Computed values

an isolated pair of neutral Lu atoms, lowest electronic state found, spin-unrestricted by scalar-relativistic r2SCAN -> expectation value of S² (1.5 Å apart) 6.02, expectation value of S² (1.6 Å apart) 6.02, expectation value of S² (1.8 Å apart) 6.02, expectation value of S² (2 Å apart) 0.00, expectation value of S² (2.2 Å apart) 1.13, expectation value of S² (2.4 Å apart) 6.02